Calculated properties

thermal-mode ALD of Mo<sub>3</sub>Si, step 1 MoO<sub>2</sub>Cl<sub>2</sub>, step 2 SiHCl<sub>3</sub>, step 3 H<sub>2</sub>, on the Si-terminated Mo<sub>3</sub>Si(110) growth surface (doses: 10 Pa for 2 s then 100 Pa for 10 s then 100 Pa for 10 s, with 5 s purges) was studied in a mean-field microkinetic model on optB88-vdW//rev-vdW-DF2 (worse than guessing on published processes) (remark: this model missed its lab check; some by-products' volatility is assumed; saturation is unsure, as dense layers rebuild the surface; self-limited growth, with solid SiO2 favoured), where its net areal density of Mo atoms added per cycle at 200 °C equals 0.25 atoms/nm², its net areal density of Si atoms added per cycle at 200 °C equals 0.084 atoms/nm², its net areal density of Mo atoms added per cycle at 300 °C equals 0.45 atoms/nm² and its net areal density of Si atoms added per cycle at 300 °C equals 0.15 atoms/nm².
Within r2SCAN+rVV10, one He atom in non-crystalline Al<sub>2</sub>SiO<sub>5</sub> (remark: not checked against measurements; a learned potential made the glass) is found to have a median permeation activation energy E<sub>P</sub> (5 cells, maximum along the most favorable pathway through the glass, measured from the free gas) of 0.92 eV and a median ZPE-corrected permeation barrier over 5 cells, from the free gas to the highest point of the easiest path through the amorphous network of 1.00 eV.